double perovskite TaLa2NaO6 | HSE06 | lattice constant a 5.682 Å | lattice constant b 5.973 Å | lattice constant c 9.900 Å | density 6.896 g/cm³ | mean distance to the nearest neighbour 2.097 Å | β of the conventional cell 124.1 °